Simulation summary

r²SCAN+rVV10 predicts that a surface Ti atom (bonded to 5 O, and to F of the adsorbate; 1.6 Å below the adsorbate-free surface's top heavy atom) beside intact adsorbed XeF2 on hydroxylated anatase TiO2(001) slab with 4.7 terminally bound OH per nm² of surface (coverage 0.78 per nm²) (remark: the real surface's full reconstruction is left out; at best metastable, as a reacted form is lower) has a shortest bond length Ti-O of 1.82 Å, a longest bond length Ti-O of 1.94 Å and a bond length Ti-F (to the adsorbate) of 2.48 Å.